DFT results

At the HSE06 on r2SCAN geometries level, an O atom (of a hydroxyl; neighbours Ga at 1.86 Å (which has 4 O), In at 2.11 Å (6 O); H at 1.023 Å; 1.02 Å from the defect) at interstitial H (charge +1; as a hydroxyl; nearest metals Ga at 2.3 Å, In at 2.6 Å, In at 2.7 Å, In at 2.9 Å and In at 2.9 Å) in amorphous In-Ga-Zn oxide (In:Ga:Zn = 2:3:1) (remark: such values missed their lab check; a learned potential made the glass) shows a ¹⁷O quadrupole coupling C_Q (eQV_zz/h) of 6.21 MHz and an asymmetry η_Q of the quadrupole coupling tensor of 0.17.
According to RPBE, diffusion of the pair of substitutional P and a vacancy on Co sites in bulk fluorite CoSi2 (remark: not checked against measurements; a path might leave an antisite behind) has an E_mig of 1.94 eV.